Formula; Symmetry; System; Theory; Remark; Energy of substitution [eV]
ZrTiSe4; P2/m; point defect Sn_Se (next to 1 Ti and 2 Zr), sublattice concentration 1/16; MS-B86bl; doubtful: it includes the strain energy of another functional's geometry; 2.36
Pt3In4; R-3m; Cd substituting for In (7-fold site), 1 in 16; PBEsol; -; 0.42
W3CoB3; Cmcm; point defect Nb_W (15-fold site), sublattice concentration 1/18; LDA; doubtful: it includes the strain energy of another functional's geometry; -0.68
CuAl2-type Ta2Ni; I4/mcm; point defect Au_Ni, sublattice concentration 1/8; PBEsol; -; 0.96